## BN (F-43m), C on N's site next to a vacancy of B, charge 0, spin 1, about C3v symmetry, nucleus: B with 4 N at 1.56 Å, 2.89 Å from the atom with the most spin, mean of 3 alike
r²SCAN on HSE06 geometries results
remark: in a test radical the isotropic part was over 25% off the all-electron value
a_iso(¹¹B): -1.45 MHz
A_dip(¹¹B) (A∥ = A_iso + 2A_dip): 0.38 MHz